First-principles data

## Be1 Cd2 Hg1 S4 (space group #6)
PBEsol results
mh* (harmonic average over directions): 0.302 m0

## Ag1 Ni1 (space group #123)
EAM (force field) results
compression modulus: 127 GPa

## Ge2 W1 (space group #139)
RPBE results
lowest Γ-point phonon frequency excluding acoustic modes (imaginary reported as negative): 161.2 cm⁻¹

## InNbC2 (space group P63mc)
PBE results
calculated band gap: 0.44 eV

## eta-AuSn4 (space group #68)
revPBE results
near-Fermi-level density of states (DOS, window half-width ≈ 0.2 eV): 0.438 states/eV per atom

## Si2 Sn1 (space group #12), under uniaxial strain of +2% in the [001] direction
MACE-MPA-0 (machine-learned potential) results
strain energy: 2.306 meV atom⁻¹
uniaxial stress (tension positive): 1.476 GPa

## Cr1 Mo2 N6 Zr3 (space group #156)
PBE results
remark: not the ground state
near-Fermi-level density of states (DOS, window half-width ≈ 0.4 eV): 0.453 states/eV per atom
electron spin polarization in an energy window around EF: 7.93 %
maximum spin magnetic moment on a single atom: 2.160 μB

## Al2 Co1 Ni2 (space group #139)
MACE-MPA-0 (machine-learned potential) results
lowest Γ-point phonon frequency excluding acoustic modes (imaginary reported as negative): 148.8 cm⁻¹

## Ge1 O4 Ti1 (space group #30), at the lattice parameters of SnGeO4
SCAN results
remark: doubtful
mh* (harmonic average over directions): 2.036 m0

## In2 S1 Se1 (space group #186), P = 1 GPa
PBE+D3(BJ) results
calculated smallest direct gap: 0.595 eV

## Ge1 Hf1 O4 (space group #7)
r2SCAN results
conduction-band effective mass: 0.62 m0

## Ag3 Au1 (space group #221), at the lattice parameters of Ag3In
r2SCAN results
remark: doubtful
mean magnitude of the group velocity on the Fermi surface: 10.55 10⁵ m/s

## Al1 Mn2 O4 (space group #74), +1.5% (001) biaxial strain
CHGNet 0.3.0 (machine-learned potential) results
strain energy: 2.029 meV atom⁻¹
mean in-plane stress σ∥ (positive = tensile): 2.116 GPa

## SnGeS3Se (space group P1), -1.5% biaxial strain in the (001) plane
LDA results
mean atomic volume: 24.1 A^3/atom

## Nb1 O6 Sr2 Ti1 (space group #123)
r²SCAN+SOC results
calculated band gap: 0.00 eV

## S3 Sb1 Tl3 (space group #160)
MACE-MPA-0 (machine-learned potential) results
mean atomic volume: 30.3 A^3/atom

## Al2 O6 Ti1 Y1 (space group #146)
LAK results
total magnetic moment per atom: 0.10 μB/atom

## Na2SnCr3O8 (space group P63mc)
PBE+U results
maximum spin magnetic moment on a single atom: 2.810 μB

## ZnZrO3 (space group R3c)
PBE+U results
mean atomic volume: 11.8 A^3/atom

## Ga2AlSbAs2 (space group P3m1)
MACE-MPA-0 (machine-learned potential) results
elastic stiffness coefficient c44: 24.10 GPa
polycrystalline Poisson's ratio ν (Hill average): 0.291
Vickers hardness predicted by an empirical model: 4.061 GPa
vL (polycrystal): 4.406 km s⁻¹
polycrystalline transverse sound velocity: 2.391 km s⁻¹
elastic Debye temperature θD: 268.9 K

## Co11 La2 Sm1 (space group #71)
PBE results
formation energy: 0.02 eV/atom

## Hf1 Pt1 Si1 (space group #62)
PBEsol results
remark: without LO-TO splitting
highest phonon wavenumber at q = 0 (without LO–TO splitting): 394 cm⁻¹

## Ag1 Co2 Cu1 Nb2 (space group #51)
r²SCAN+rVV10 results
total magnetic moment per atom: 0.67 μB/atom

## PtNi3SiGe3 (space group Pm), +4.5% shear strain between [100] and [010]
PBE results
near-Fermi-level density of states (DOS, window half-width ≈ 0.2 eV): 0.355 states/eV per atom
strain energy: 8.363 meV atom⁻¹
shear component of the stress tensor: 4.192 GPa

## TaNbN2 (space group P-6m2)
PET-OMat-S (machine-learned potential) results
compression modulus: 332 GPa

## Ag1 Al1 O8 Pt3 (space group #160), +1% (0001) biaxial strain
MACE-MPA-0+D3(BJ) (machine-learned potential) results
strain energy: 1.955 meV atom⁻¹
mean in-plane stress σ∥ (positive = tensile): 2.622 GPa

## half-Heusler NbFeBi
BLYP results
compression modulus: 126 GPa

## spinel CdAl2S4 (space group #227)
PBEsol results
static dielectric constant: 11.1

## Mo3 O12 W1 (space group #6), -2.4% (001) biaxial strain
B3LYP results
calculated band gap: 2.53 eV

## La2FeBiO6 (space group R-3)
r2SCAN results
remark: not the ground state
maximum spin magnetic moment on a single atom: 4.096 μB

## Ge3 O8 Ti1 (space group #12)
r2SCAN results
mass density: 5.655 g/cc
nearest-neighbor distance averaged over all atoms: 1.892 Å
lattice parameter a: 8.915 Å
lattice constant b: 5.815 Å
cell length c: 4.461 Å
conventional unit-cell parameter β: 90.24 deg

## Ni (space group Fm-3m), +1.5% biaxial strain in the (111) plane
MACE-MPA-0 (machine-learned potential) results
strain energy: 6.399 meV atom⁻¹
mean in-plane stress σ∥ (positive = tensile): 6.041 GPa